{"compound": "HF2⁻-induced Si–Si bond breaking in water at a SiH2-Si edge position of the H-passivated Si10 cage mimicking Si(100)", "system": "associative attack at 1 molar etchant, with 3 more water molecules included explicitly", "method": "r2SCAN-D4/SMD//B3LYP-D4", "remark": "this method missed its lab check; rough, as its top isn't a saddle; B3LYP-D4 and ωB97M-V disagree, so the saddle may be misplaced", "Gibbs free energy of activation ΔG‡ at 25 °C for the greatest climb from the reactants or any previously reached minimum [kJ/mol]": 97.9, "decadic logarithm of the Eyring–Polanyi rate per bond in s⁻¹ at 25 °C with etchant at 1 mol dm⁻³": -4.4}